First-principles data

When BaV$_6$O$_{11}$ [No. 194] is calculated with r²SCAN, the heat of formation is -2.78 eV/atom. When Heusler Ru$_2$TiSi is calculated with r²SCANh, the volume is 13.1 Å³ per atom.